{"compound": "Sr2CaWO6", "space_group": "P21/c", "system": "Lu substituting for Sr, 1 in 8", "method": "DFT (r2SCAN)", "lattice constant a [Å]": 5.713, "lattice constant b [Å]": 5.870, "lattice constant c [Å]": 9.929, "mean distance from the doped site to its 8 nearest neighbours [Å]": 2.481, "change in volume per atom [%]": -1.403}
{"compound": "Hf4NbC5(100) surface", "space_group": "I4/m", "system": "film thickness 10.8 Å", "method": "DFT (r2SCAN)", "density of states within about 0.2 eV of the Fermi level [states/eV per atom]": 0.170}
{"compound": "ScCr2AlO6", "space_group": "R3", "system": "neutral Sc interstitial, 40-atom cell", "method": "hybrid DFT (HSE06)", "computed widest gap near the Fermi level [eV]": 1.598, "computed gap between filled and empty levels [eV]": 0.309, "net spin moment of the cell [μB]": 21, "largest spin moment on one atom [μB]": 2.748}
{"compound": "ScCu6O8", "space_group": "Fm-3m", "system": "neutral Cu vacancy, 30-atom cell, from the pure elements", "method": "DFT (LDA)", "remark": "doubtful: it includes the strain energy of another functional's geometry", "formation energy [eV]": 2.29}